rev-vdW-DF2//r²SCAN+rVV10 gives the reaction AlI2* + F* + HI(g) → AlI3* + HF(g) at a top Al atom (originally bonded to 3 O and 3 F) on fluorinated alpha-Al2O3(0001), 15.3 F/nm² (1.37 nm² cell) (remark: not checked against measurements) an energy change on ligand uptake of 0.87 eV.
r²SCAN+rVV10 predicts that the reaction Hf(HCOO)3* + HCOOH(g) → Hf(HCOO)4* + H* (on O) at a top Hf atom (originally bonded to 5 O) on bare a-HfO2 (1.19 nm² cell) (remark: not checked against measurements; a state may be metastable; one patch of a glass that a learned potential made) has an energy change on ligand uptake of -1.23 eV.